DFT results

Q: What does RPBE//r2SCAN+rVV10 give for a neutral Pb atom on Si's site in clean Si(111)-2×2 with adatoms (1.54 nm² cell) (remark: r2SCAN+rVV10 missed its lab check)?
A: The segregation energy from the sixth atomic layer to an adatom site, negative if favourable is -2.07 eV, the segregation energy L6 → L1 (under adatom), negative = favourable is -1.01 eV, the segregation energy from layer 6 to a threefold site in the outermost layer, negative if favored is -1.44 eV, the energy change on moving the atom from the sixth layer to the second layer is -0.60 eV and the segregation energy from the 6th to the 3rd atomic layer, negative if favorable is -0.29 eV.